{"formula": "amorphous indium-gallium oxide (1:2 In:Ga)", "case": "O atom (neighbours Ga at 1.90 Å (which has 5 O), In at 2.04 Å (6 O), In at 2.07 Å (5 O); 3.62 Å from the defect) at an O vacancy (charge 0; the missing O was bonded to 1 In and 2 Ga; nearest metals Ga at 1.4 Å, Ga at 2.0 Å, In at 2.1 Å, Ga at 3.4 Å and Ga at 3.4 Å)", "xc": "HSE06 ΔSCF on r²SCAN geometries", "remark": "not checked against measurements; a learned potential made the glass", "core-electron binding energy shift ΔCEBE of O 1s from the O mean in the defect-free film [eV]": -0.48}
{"formula": "amorphous Al2O3/monolayer WSe2 stack", "case": "O atom (bonded to 4 Al at 1.83 to 2.06 Å; 3.1 Å into the amorphous Al2O3 from the interface) in a stack", "xc": "HSE06 ΔSCF on HSE06+D3(BJ) geometries", "remark": "atoms' shifts narrowly missed their lab check; one small model of the interface", "O 1s chemical shift from the average binding energy in the bulk-like region of the amorphous Al2O3 [eV]": 0.22}